Simulation summary

| compound | space group | case | theory | result | experiment |
|---|---|---|---|---|---|
| Ag2HfSiO5 | I4/mmm | - | DFT-r2SCAN | calculated density 7.14 g cm⁻³; decomposition energy (negative if stable) 290 meV per atom; cohesive energy per atom 5.50 eV/atom | - |
| Y2Cu3 | Cmcm | - | DFT-r2SCAN | calculated density 6.24 g cm⁻³; cohesive energy per atom 4.21 eV/atom; total DOS at the Fermi energy 0.602 per eV per atom | - |
| Sc2V3Sb4 | P63/mmc | - | r²SCAN+rVV10 | calculated density 6.26 g cm⁻³; decomposition energy (negative if stable) 167 meV per atom; cohesive energy per atom 4.32 eV/atom; total DOS at the Fermi energy 0.25 per eV per atom | - |
| KSrRhNbO6 | Fddd | - | DFT-PBEsol | calculated density 5.66 g cm⁻³; decomposition energy (negative if stable) 54 meV per atom; total DOS at the Fermi energy 0.40 per eV per atom | - |
| Cu2SiTe3 | Imm2 | - | r²SCAN+rVV10 | calculated density 5.81 g cm⁻³; cohesive energy per atom 3.52 eV/atom; total DOS at the Fermi energy 0.119 per eV per atom | Cu2SiTe3 (cubic): density = 5.47 g/cm³ (possibly tetragonal) |
| ScMoO3 | R3c | - | r²SCAN+U | calculated density 5.27 g cm⁻³; decomposition energy (negative if stable) 28 meV per atom | - |
| Mg5P2Te2 | Pbam | - | r²SCAN+rVV10 | calculated density 3.24 g cm⁻³; decomposition energy (negative if stable) 102 meV per atom; cohesive energy per atom 3.16 eV/atom | - |
| CoTi2Te5 | P-31m | - | r²SCAN+rVV10 | calculated density 6.75 g cm⁻³; decomposition energy (negative if stable) 35 meV per atom; cohesive energy per atom 4.04 eV/atom; total DOS at the Fermi energy 0.47 per eV per atom | - |
| ZrMo2N4 | Pnnm | nonmagnetic calculation | DFT-r2SCAN | calculated density 7.07 g cm⁻³; cohesive energy per atom 6.23 eV/atom; total DOS at the Fermi energy 0.024 per eV per atom | - |
| Mg2MoSe3 | P-1 | - | r²SCAN+rVV10 | calculated density 5.06 g cm⁻³; decomposition energy (negative if stable) 109 meV per atom; cohesive energy per atom 4.02 eV/atom | - |
| Sr2MoOS3 | P1 | - | DFT-r2SCAN | calculated density 4.07 g cm⁻³; decomposition energy (negative if stable) 107 meV per atom; cohesive energy per atom 4.97 eV/atom; total DOS at the Fermi energy 0.10 per eV per atom | - |
| Ru2VO4F2 | P42/mnm | - | r²SCAN+U | calculated density 6.00 g cm⁻³; decomposition energy (negative if stable) 127 meV per atom; total DOS at the Fermi energy 0.09 per eV per atom | - |
| SrMnWO6 | P-1 | - | r²SCAN+U | calculated density 5.59 g cm⁻³; decomposition energy (negative if stable) 54 meV per atom | - |
| Ti5Fe2GeC5 | P4/mmm | - | DFT-r2SCAN | calculated density 5.72 g cm⁻³; cohesive energy per atom 6.47 eV/atom; total DOS at the Fermi energy 0.156 per eV per atom | - |
| LiSi3N4 | Cm | - | DFT-r2SCAN | calculated density 2.70 g cm⁻³; decomposition energy (negative if stable) 127 meV per atom; cohesive energy per atom 5.49 eV/atom | - |
| Mo2CoNiPt3 | Imm2 | - | DFT-r2SCAN | calculated density 15.01 g cm⁻³; decomposition energy (negative if stable) 102 meV per atom; cohesive energy per atom 5.55 eV/atom; total DOS at the Fermi energy 0.74 per eV per atom | - |